missing O atom with S added, near the boundary of amorphous HfO₂ on amorphous InGaZn₄O₇, 0.2 Å into the amorphous HfO2 from interface 1
functional: TASK
remark: one site in one model; one charge is only metastable; the passivant doesn't stay bonded at the defect; the defect moves or rebonds away from this site; includes a wider rearrangement of the stack; an unsure charge correction; its depth differs with its charge; the same calculation in HSE06 missed its lab check
(+6/+5) charge transition level above the a-InGaZn₄O₇ VBM: 2.26 eV

N on O's site near the interface of amorphous Al2O3 on amorphous InGaZn4O7, 0.0 Å into the amorphous Al2O3 from interface 1, at a site bonded to 2 Al + 2 Zn
functional: HISS
remark: one site in one model; includes a wider rearrangement of the stack; not converged with the cell's size; the same calculation in HSE06 missed its lab check
(+2/+1) charge transition level above the a-InGaZn₄O₇ VBM: 2.17 eV